First-principles data

C (interstitial) at the C54-TiSi2 (101) twin GB, 1.24 solute atoms per nm², with a the shortest axis and c the longest
functional: LAK + Landauer transport
remark: the same calculation in r2SCAN missed its lab check on pure metals' clean boundaries; may not be converged
added area-specific resistance vs. the undoped boundary: 0.191 fΩ m²
AR: 1.16 fΩ m²
average reflection probability R: 42.8 %
G/A (Landauer): 0.3701 ×10¹⁵ S/m²

substitutional P on the Ru site at the Σ7(321)[-111] symmetric tilt grain boundary in CsCl-type RuAl, 1.0 solute atoms per nm²
functional: PBEsol + Landauer transport
remark: the same calculation in r2SCAN missed its lab check on pure metals' clean boundaries; may not be converged
added area-specific resistance vs. the undoped boundary: 0.18 fΩ m²
AR: 1.25 fΩ m²
average reflection probability R: 63.0 %
G/A (Landauer): 0.5053 ×10¹⁵ S/m²